Calculated properties

At the r2SCAN+rVV10 level, a neutral S vacancy defect in Sr4Be2Sb2S3 (space group P-3m1) shows a M_tot(with vacancy) − M_tot(pristine) of 0.00 μ_B.

According to r2SCAN, the (100) facet of Al2GeSe (space group Pna2_1) has an E_surf of 0.67 J m⁻².

According to r2SCAN, the (310) facet of Mg3ZnN (space group Pm-3m) has an E_surf of 1.05 J m⁻².

According to optB86b-vdW, CsLiO (space group P4/nmm) has a volume per atom of 17.7 Å^3/atom.